Simulation summary

CoNiB2 [Pmc21] by r2SCAN meta-GGA → average distance d<sub>avg</sub> from Ni to the 7 nearest atoms 2.125 angstrom